DFT results

InGaAlN3 (indium gallium aluminum nitride) (space group P3m1, no. 156), C incorporated on the N sublattice (C_N) (next to 1 Al and 3 Ga), 5.56% C doping by PBEsol (remark: doubtful) -> net spin moment of the cell 0.248 μB, largest spin moment on one atom 0.046 μB
PdSe2 (space group Pa-3) by RPBE -> density of states within about 0.4 eV of the Fermi level 0.564 states/eV per atom